Simulation summary

Crystal, Space group, Case, Theory, Calculated smallest direct gap [eV]
monoclinic Cd₃STe₂, Cm, under 1 GPa pressure, HSE06@PBE, 0.996
tetragonal bismuth oxysulfide (Bi₂O₂S), I4/mmm, same cell size and shape as Bi₂O₂Se, HSE06 hybrid DFT, 2.089